{"compound": "Ta₃HfIn₃Ba₅O₁₈", "space_group": "P3m1", "method": "G0W0 from r2SCAN (with r2SCAN's spin-orbit coupling added)", "calculated G0W0+SOC direct band gap [eV]": 4.67, "calculated energy difference between the lowest direct and fundamental quasiparticle gaps (G₀W₀ including spin–orbit coupling) [eV]": 0.52}
{"compound": "anhydrite (CaSO4)", "space_group": "Cmcm", "method": "HSEsol", "calculated Eg (direct) [eV]": 8.66, "mass density [g/cm3]": 3.02, "signed distance to the hull of all other phases (positive above) [meV per atom]": -248, "measured": "density 2.96 g/cm³ (orthorhombic, 298 K)"}
{"compound": "In₈SbP₇", "space_group": "F4̄3m", "method": "r2SCAN+rVV10", "calculated electronic band gap [eV]": 0.55}
{"compound": "GeTeS", "space_group": "P2₁/c", "method": "r2SCAN+rVV10", "formation energy per atom [eV/atom]": -0.18}